Computed values

compound & space group & functional & formation energy [eV/atom] & experiment \\
\hline
orthorhombic Mn1 O4 Se1 & Cmcm & r²SCAN+U & -1.31 & - \\
rhombohedral B3 Cu2 S4 & R3m & GGA-PBE & -0.22 & - \\
orthorhombic Fe3 Se4 & Pmm2 & r²SCAN & -0.34 & Fe3 Se4 (C2/m): formation enthalpy = -212.2 kJ/mol \\
monoclinic S3 Se1 Te2 W3 & Cm & r²SCAN+D4 & -0.54 & - \\
MgZr3I6 & R-3 & r²SCAN+D3 & -0.79 & - \\
cubic N4 Zr3 & Fd-3m & GGA-PBE & -1.50 & - \\
cubic Be5 Co1 & F-43m & GGA-PBE & -0.19 & - \\
Na2Y2Sb2O & I4/mmm & r²SCAN+rVV10 & -1.56 & - \\